DFT results

formula  system  theory  remark  decadic logarithm of the reverse reaction rate constant, k in s⁻¹, at 250 °C
pristine TiN(100)  reaction C2H5S* → C2H5* + S* at a full inhibitor layer of diethyl sulfide (bound by Et2S → C2H5S* + C2H5*; 2.2 per nm²), 1.78 nm² cell  transition-state theory on r2SCAN+rVV10  this method missed its lab check on layers' densities and losses; the products may lie far above their lowest places; the reference surface relaxed to a lower form; with estimated vibrations  3.1
clean (111) surface of copper  reaction HfCp(NMe2)3 → C11H22HfN3* + H* (by C-H scission; HfCp(NMe2)3 = (cyclopentadienyl)tris(dimethylamido)hafnium) at a full inhibitor layer of thiophene (bound by thiophene → C4H3S* + ½ H2; 4.7 per nm²), 1.48 nm² cell, gas at 10 Pa  transition-state theory on rev-vdW-DF2//r2SCAN+rVV10  not checked against measurements; a product has no bond to the surface, and might desorb; with estimated vibrations  6.2